compound	case	functional	remark	result
HfO₂:La,Al (Pbcn, cation fractions 6.25% La and 6.25% Al, compensating V_O on 3.12% of O sites)	zero pressure, one Hf₂₈La₂Al₂O₆₂ SQS	r2SCAN	not checked against measurements	pseudocubic short-axis length 4.939 Å; pseudocubic lattice parameter bpc, with apc ≤ bpc ≤ cpc 5.229 Å; max(apc, bpc, cpc) 5.683 Å
gaseous Ir(CO)(PMe3)⁻	singlet, anion of: carbonyl(trimethylphosphine)iridium	ωB97X-D3(BJ)	-	Hirshfeld charge q(Ir) -0.44 e; Hirshfeld partial charge on the carbonyl (CO) ligand -0.41 e; Hirshfeld charge on the trimethylphosphine ligand -0.15 e